Simulation summary

hybrid DFT (HSE06) gives a pair made of a N dopant on an O site and a F dopant on an O site (N_O–F_O) in hexagonal lanthanum oxide (charge -1, spin 1/2, on the O site with 6 La at a mean 2.73 Å and the O site with 4 La at a mean 2.39 Å, about Cs symmetry, nucleus: La with 7 O at 2.31 to 2.77 Å, 3.96 Å from the atom with the most spin) (remark: this charge is never the stable one; the defect's images may have set the spin's place) a ∫(ρ↑ − ρ↓) dV over the atom's Voronoi cell of 0.006 electrons, an integrated d spin density inside the atomic PAW sphere of 0.003 electrons and an atomic f spin population ρ_f (PAW sphere) of 0.002 electrons.
PBEsol on HSE06 geometries predicts that a pair made of a W dopant on a Hf site and an Al dopant on a Hf site (W_Hf–Al_Hf) in ordered Hf0.5Zr0.5O2 in Pc (polar orthorhombic phase, Hf and Zr in alternate (001) planes, charge -1, spin 1, about C1 symmetry, nucleus: Hf with 7 O at 2.05 to 2.26 Å, 3.54 Å from the atom with the most spin) has a ∫(ρ↑ − ρ↓) dV over the atom's Voronoi cell of 0.005 electrons.
PBEsol on HSE06 geometries gives a Fe dopant on a Hf site (Fe_Hf) in hafnon (hafnium silicate) (charge -2, spin 2, about D2d symmetry, nucleus: Si with 4 O at 1.60 to 1.64 Å, 3.6 Å from the atom with the most spin, mean of 4 alike) a ∫(ρ↑ − ρ↓) dV over the atom's Voronoi cell of 0.003 electrons.
DD-PBE0 on HSE06 geometries predicts that a F dopant on an O site (F_O) in tetragonal ZrSiO4 (zirconium silicate) in I4_1/amd (charge 0, spin 1/2, about Cs symmetry, nucleus: Zr with 7 O at 2.06 to 2.28 Å and 1 F at 2.28 Å, 3.91 Å from the atom with the most spin) (remark: this charge is never the stable one) has a ∫(ρ↑ − ρ↓) dV over the atom's Voronoi cell of 0.025 electrons.
PBEsol on HSE06 geometries gives a pair made of a substitutional In atom and a substitutional Au atom (In_Si–Au_Si) in Si (silicon) (charge +1, spin 1/2, about Cs symmetry, nucleus: Si with 3 Si at 2.33 to 2.37 Å and 1 Au at 2.43 Å, 4.15 Å from the atom with the most spin, mean of 2 alike) a ∫(ρ↑ − ρ↓) dV over the atom's Voronoi cell of 0.054 electrons.
DD-PBE0 on HSE06 geometries gives a pair made of a C dopant on an O site and a C dopant on an O site (C_O–C_O) in monoclinic zirconia in P2_1/c (charge -1, spin 1/2, on the O site with 4 Zr at a mean 2.21 Å and the O site with 3 Zr at a mean 2.09 Å, about C1 symmetry, nucleus: Zr with 6 O at 2.08 to 2.29 Å and 1 C at 2.38 Å, 3.72 Å from the atom with the most spin) (remark: this charge is never the stable one) a ∫(ρ↑ − ρ↓) dV over the atom's Voronoi cell of 0.065 electrons.
r2SCAN on HSE06 geometries predicts that a pair made of a vacant As site and a C dopant on an As site (Va_As–C_As) in GaAs (gallium arsenide) (charge +1, spin 1/2, about Cs symmetry, nucleus: Ga with 4 As at 2.45 to 2.48 Å, 4.0 Å from the atom with the most spin, mean of 2 alike) (remark: this charge is never the stable one) has a ∫(ρ↑ − ρ↓) dV over the atom's Voronoi cell of 0.015 electrons.
r2SCAN on HSE06 geometries predicts that a pair made of a Zr dopant on a Si site and a N dopant on an O site (Zr_Si–N_O) in alpha-quartz silica (charge +2, spin 1/2, about C1 symmetry, nucleus: Si with 4 O at 1.58 to 1.74 Å, 2.74 Å from the atom with the most spin) has a ∫(ρ↑ − ρ↓) dV over the atom's Voronoi cell of 0.003 electrons.